formula	space group	theory	result
Cs2Ga2O(BO3)2	P21/c	r²SCAN	mean Bader charge (Cs) 0.88 e; mean Bader charge (Ga) 1.97 e; mean Bader charge (B) 2.41 e; mean Bader charge (O) -1.51 e
CuOsF6	P-31c	r²SCAN+U	mean Bader charge (Cu) 1.06 e; mean Bader charge (Os) 2.66 e; mean Bader charge (F) -0.62 e
LaIn(AsO4)2	I-4	r²SCAN	mean Bader charge (La) 2.27 e; mean Bader charge (In) 2.10 e; mean Bader charge (As) 2.84 e; mean Bader charge (O) -1.26 e
Ni3GaTe2	P63/mmc	r²SCAN+rVV10	mean Bader charge (Ni) -0.10 e; mean Bader charge (Ga) 0.42 e; mean Bader charge (Te) -0.06 e
Nb6MoCo	I4/mmm	r²SCAN	mean Bader charge (Nb) 0.25 e; mean Bader charge (Mo) -0.71 e; mean Bader charge (Co) -0.80 e
SrYCu10	Pmmm	r²SCAN	mean Bader charge (Sr) 1.33 e; mean Bader charge (Y) 1.75 e; mean Bader charge (Cu) -0.31 e
BaRhSn	C2/m	r²SCAN	mean Bader charge (Ba) 1.22 e; mean Bader charge (Rh) -0.93 e; mean Bader charge (Sn) -0.29 e
LuBiO3	Pnma	r²SCAN	mean Bader charge (Lu) 2.21 e; mean Bader charge (Bi) 1.86 e; mean Bader charge (O) -1.35 e
Eu3Pt2	R-3	r²SCAN	mean Bader charge (Eu) 1.16 e; mean Bader charge (Pt) -1.74 e
V6O13	Cm	r²SCAN+U	mean Bader charge (V) 2.27 e; mean Bader charge (O) -1.05 e
La5PdGe2	Pbam	r²SCAN	mean Bader charge (La) 1.16 e; mean Bader charge (Pd) -1.95 e; mean Bader charge (Ge) -1.93 e
Rb3Sr2UO6	C2/m	r²SCAN+U	mean Bader charge (Rb) 0.81 e; mean Bader charge (Sr) 1.57 e; mean Bader charge (U) 2.71 e; mean Bader charge (O) -1.38 e
C22H26O6S	Amm2	r²SCAN+rVV10	mean Bader charge (C) 0.00 e; mean Bader charge (H) 0.18 e; mean Bader charge (O) -1.23 e; mean Bader charge (S) 2.66 e
Tl3LaPu2Te6	C2/m	r²SCAN+rVV10	mean Bader charge (Tl) 0.49 e; mean Bader charge (La) 1.72 e; mean Bader charge (Pu) 1.59 e; mean Bader charge (Te) -1.06 e
BaMo2H8	Cm	r²SCAN	mean Bader charge (Ba) 1.50 e; mean Bader charge (Mo) 0.97 e; mean Bader charge (H) -0.43 e
SrCaTe2	P4/mmm	r²SCAN+rVV10	mean Bader charge (Sr) 1.46 e; mean Bader charge (Ca) 1.50 e; mean Bader charge (Te) -1.48 e